Computed values

Calculations on Ru substituting for Co in CoPdGe₄ in R3̄m, No. 166 (1 of 4 replaced) with HSE yield a near-Fermi-level density of states (DOS, window half-width ≈ 0.4 eV) of 0.254 states/eV per atom. With r2SCAN+D3(BJ), we obtain for a neutral N interstitial in Sc₂HfIr₉ in P4/mmm, No. 123 (24-atom host supercell) a near-Fermi-level density of states (DOS, window half-width ≈ 0.4 eV) of 0.652 states/eV per atom. With HSE, we obtain for a neutral P vacancy in Ti5P3 in P63/mcm (32-atom cell) a near-Fermi-level density of states (DOS, window half-width ≈ 0.4 eV) of 0.570 states/eV per atom. Calculations on ordered NbMnNiAl₀.₂₅Ga₀.₇₅ in P4̄3m, No. 215 with GGA-PBEsol yield a near-Fermi-level density of states (DOS, window half-width ≈ 0.4 eV) of 0.865 states/eV per atom and an excess enthalpy over a mechanical mixture of F4̄3m NbMnNiAl and F4̄3m NbMnNiGa of -0.080 meV per atom. With BEEF-vdW, we obtain for Bi substituting for P (next to 3 Nb and 3 Ti) in TiNb3C2P2 in P3m1 (1 in 8) a near-Fermi-level density of states (DOS, window half-width ≈ 0.4 eV) of 0.312 states/eV per atom. Calculations on Al substituting for Zn in ScHf₂Rh₄Zn in R3̄m, No. 166 (1 of 4 replaced) with r²SCAN yield a near-Fermi-level density of states (DOS, window half-width ≈ 0.4 eV) of 0.552 states/eV per atom. Calculations on Pd substituting for Pt in V₇Pt in Im3̄m, No. 229 (1 of 4 replaced) with GGA-PBEsol yield a near-Fermi-level density of states (DOS, window half-width ≈ 0.4 eV) of 1.169 states/eV per atom. With TM, we obtain for Sn substituting for Pd in HfPd₂Te₆ in P3̄m1, No. 164 (1 of 8 replaced) a near-Fermi-level density of states (DOS, window half-width ≈ 0.4 eV) of 0.436 states/eV per atom.